Task: estimate the DFT (PBEsol) result for Li$_{2}$PdIn [F$\bar{4}$3m, cubic].
Answer: mean density of states in a window of roughly ±0.2 eV centred on E$_{F}$ 0.371 states/eV per atom, Fermi-surface average of v$_{F}$ 8.840 10⁵ m/s, Hill-averaged shear modulus G$_{H}$ 22.45 GPa, E$_{VRH}$ 60.70 GPa, stiffness matrix element C11 78.71 GPa and stiffness matrix element C12 62.91 GPa